Calculated properties

[r²SCAN] Fe8Co2Ge [C2/m]: crystallographic density D_x = 8.17 g/cc, signed distance to the hull of all other phases (positive above) = 53 meV per atom, energy of cohesion = 4.67 eV per atom, total DOS at the Fermi energy = 0.49 per eV per atom
[r²SCAN] ScMnGe [P-62m]: volume = 17.3 Å^3/atom
[LDA] Cr2AlC MAX phase [P63/mmc], (10-11) surface, no spin: γ_surf = 2.68 J/m²
[r2SCAN+rVV10] ordered Mg0.2Zn0.8S [P3m1], neutral point defect V_Zn: M_tot(with vacancy) − M_tot(pristine) = 1.54 μ_B
[HSE06] ZnGeTeO6 [P312]: calculated VBM–CBM gap = 3.97 eV
[r²SCAN] CoGa3 [P4_2/mnm]: K_0 = 113 GPa
[r²SCAN] Ga2Ti5N3 [R-3m], point defect Ga_i: binding energy E_b of one inserted Ga atom = -1.52 eV, relaxation volume of one Ga interstitial = 11.9 Å³, net cell magnetic moment change ΔM for one added Ga atom = 0.00 μ_B
[r2SCAN+rVV10] SrMg2Cl6 [P-31m]: crystallographic density D_x = 2.59 g/cc, signed distance to the hull of all other phases (positive above) = 18 meV per atom, energy of cohesion = 3.94 eV per atom
[r2SCAN+rVV10] Y2RuO6 [P2_1/c]: crystallographic density D_x = 5.53 g/cc, signed distance to the hull of all other phases (positive above) = 85 meV per atom, energy of cohesion = 6.21 eV per atom
[r²SCAN] Zr2Al [I4/mcm], (112) surface: vacuum work function = 3.64 eV
[r²SCAN] Zn5Al2S8 [I-4m2]: magnetization M = 0.00 μ_B/atom
[HSE06] NaLiCO3 [P-62m]: calculated min. direct gap = 6.32 eV
[r2SCAN+U] Rb7Na4CaCe4F24 [P1] (remark: the magnetic order is undecided): largest site-resolved magnetic moment = 0.96 μ_B, μ_0M = 0.08 T, lowest energy among non-FM spin configurations, referenced to FM = 0.0 meV per magnetic atom
[r²SCAN] Sc4As3Se [Cmmm]: γ (most stable face and termination) = 0.59 J/m², WF of the most easily formed facet in its most stable termination = 3.36 eV
[r2SCAN+D4] ScSbS3 [R3m], (0001)-oriented surface (remark: may be polar): γ_surf = 0.18 J/m²
[r2SCAN+rVV10] Ca2TiO4 [I4/mmm], (110)-oriented surface: γ_surf = 1.12 J/m²
[r2SCAN (on a learned potential's structures, which DFT didn't relax again where its forces were small, with any size correction from that potential's own relaxations)] breyite (CaSiO3) [P-1] (remark: here with no correction for the supercell's size): 3D percolation barrier for interstitial H migration = 0.863 eV
[derived from HSE06, and from the study of doping limits (r2SCAN+rVV10, against HSE06's band edges)] CaAl2Si2-type BaMg2As2 [P-3m1]: energy difference between the n-type and p-type doping limits = 2.43 eV
[r²SCAN] CsSbTeO6 [Imma]: calculated VBM–CBM gap = 1.61 eV
[r²SCAN] Hf3Cu4 [I4/mmm]: volume = 15.9 Å^3/atom
[r2SCAN+rVV10] TiP2S6 [Fdd2]: magnetization M = 0.00 μ_B/atom
[r2SCAN+rVV10] Ba3Bi2O [Cmcm]: formation energy = -1.66 eV per atom
[r2SCAN+rVV10] cubic BaSnO3 [Pm-3m]: crystallographic density D_x = 7.21 g/cc, signed distance to the hull of all other phases (positive above) = -40 meV per atom, energy of cohesion = 5.37 eV per atom [experimental value: density 7.24 g/cm³]
[HSE06] SmVO4 [I41/a] (remark: 4f levels left out): calculated VBM–CBM gap = 4.62 eV